| formula | space group | case | theory | remark | result |
|---|---|---|---|---|---|
| Ti$_{2}$TaMoCo$_{8}$ | No. 25 | magnesium incorporated on the titanium sublattice (next to 12 Co, 2 Ta and 2 Ti), 1 of 4 replaced | DFT-r2SCAN | doubtful | mean density of states in a window of roughly ±0.4 eV centred on E$_{F}$ 0.973 states/eV per atom; DOS spin polarization near E$_{F}$ -27.06 %; total spin magnetic moment of the cell 24.03 μ_B; maximum local spin moment 1.646 μ_B |
| WCo8 | I4/mmm | - | DFT-HSE06 | - | mean density of states in a window of roughly ±0.4 eV centred on E$_{F}$ 0.395 states/eV per atom; DOS spin polarization near E$_{F}$ 12.41 %; maximum local spin moment 2.152 μ_B |
| Y$_{4}$PtGa$_{3}$ | No. 1 | neutral platinum self-interstitial, 32-atom host supercell | DFT-PBEsol | - | mean density of states in a window of roughly ±0.4 eV centred on E$_{F}$ 0.784 states/eV per atom |
| HfMn$_{8}$Al$_{3}$ | No. 156 | - | DFT-r2SCAN | doubtful | mean density of states in a window of roughly ±0.4 eV centred on E$_{F}$ 0.838 states/eV per atom; DOS spin polarization near E$_{F}$ -31.58 %; maximum local spin moment 3.267 μ_B |
| Ta$_{6}$FeAl$_{2}$ | No. 189 | - | DFT (LDA) | - | mean density of states in a window of roughly ±0.4 eV centred on E$_{F}$ 0.623 states/eV per atom |
| L12 Fe$_{3}$Ga | No. 221 | tungsten incorporated on the iron sublattice, 1 of 24 replaced | DFT (LDA) | - | mean density of states in a window of roughly ±0.4 eV centred on E$_{F}$ 0.852 states/eV per atom; DOS spin polarization near E$_{F}$ -25.38 %; total spin magnetic moment of the cell 48.32 μ_B; maximum local spin moment 2.274 μ_B |
| Pt$_{9}$Pd$_{2}$Zn | No. 123 | neutral missing platinum atom (site 3 of 4), 48-atom host supercell | DFT-PBEsol | - | mean density of states in a window of roughly ±0.4 eV centred on E$_{F}$ 1.190 states/eV per atom |
| Ca$_{3}$Mg$_{4}$ | No. 176 | neutral calcium self-interstitial, 28-atom host supercell | DFT-r2SCAN | - | mean density of states in a window of roughly ±0.4 eV centred on E$_{F}$ 0.709 states/eV per atom |
| HfTa$_{5}$C$_{6}$ | No. 164 | scandium incorporated on the hafnium sublattice, 1 of 4 replaced | r2SCAN+SOC | - | mean density of states in a window of roughly ±0.4 eV centred on E$_{F}$ 0.287 states/eV per atom |
| BaPtAl$_{6}$ | No. 123 | neutral aluminum on the platinum site, 32-atom host supercell | DFT-HSE06 | - | mean density of states in a window of roughly ±0.4 eV centred on E$_{F}$ 0.211 states/eV per atom |
| Ti$_{5}$V$_{3}$C$_{4}$ | No. 8 | - | MS-B86bl | - | mean density of states in a window of roughly ±0.4 eV centred on E$_{F}$ 0.700 states/eV per atom |
| ZrTiGeSi$_{3}$ | No. 20 | neutral zirconium on the silicon site (14-fold site), 36-atom host supercell | r2SCAN+SOC | - | mean density of states in a window of roughly ±0.4 eV centred on E$_{F}$ 0.393 states/eV per atom |